Calculated properties

Si(100)-(2×1):Cl with one Cl on each dimer atom, etch step (*Ge)2(*GeCl)SiCl + Cl(g) → (*Ge)2SiCl2 + *GeCl• (Cl• breaking the Si-Ge dimer bond, from the Si side; Ge in place of three of the site's Si neighbours), 1.18 nm² supercell | r2SCAN+rVV10 (remark: this method missed its lab check on barriers; its electronic state is in doubt; other bonds change too; semilocal DFT tends to lower or remove radicals' barriers; the etchant has already bound at the start; the saddle covers only part of the step; the saddle may be that of another motion) | activation energy of the reverse reaction: 0.66 eV